Computed values

monoclinic BaIrO3 (C2/m) / SOGGA / DOS near EF (about ±0.4 eV) 0.474 states/eV per atom / electron spin polarization in an energy window around EF -10.57 % / largest on-site spin moment 0.567 Bohr magnetons
Al6NAsSb4 (#5) / GGA-PBEsol / DOS near EF (about ±0.4 eV) 0.174 states/eV per atom / GH 31.72 GPa / modulus of elasticity (Hill average) 82.33 GPa / ν_VRH 0.298